DFT results

1. RuIr2Co9 (P-6m2), Fe substituting for Co (site 5 of 5), 11.1% Fe: PBEsol average DOS within approximately ±0.4 eV of the Fermi level 1.186 states/eV per atom, spin polarization P close to the Fermi level -10.69 %, total spin magnetic moment of the cell 13.03 μB, largest local magnetic moment (spin contribution) 1.724 μB